Computed values

ωB97M-V//r2SCAN+rVV10 run on a-SiO2 slab with 4.1 surface OH per nm², reaction O-H* + HfCp2Cl2 → O-Hf(C5H5)2Cl* + HCl (HfCp2Cl2 = dichlorobis(cyclopentadienyl)hafnium) at a full inhibitor layer of (dimethylamino)trimethylsilane (bound by SiMe3(NMe2) + H* → SiC3H9* + C2H7N; 2.8 per nm²), surface cell area 1.45 nm² (remark: not checked against measurements; a higher saddle may lie on the way; one patch of a glass that a learned potential made; the slab has a lower form) finished: saddle-point energy relative to the isolated reactants = 2.23 eV, surface reaction barrier starting from the adsorbed state = 2.99 eV, TS energy on the inhibited surface relative to that on the uninhibited surface, each at its best site = 2.66 eV